Calculated properties

| crystal | space group | theory | remark | mixing energy relative to SrBaZr2O6 and CaBaZr2O6 in the P4/mmm structure [meV atom⁻¹] |
|---|---|---|---|---|
| SrCaBa2Zr4O12 | I4/mmm | DFT (PBEsol) | doubtful: the cell and its end members may not have kept one structure | 0.319 |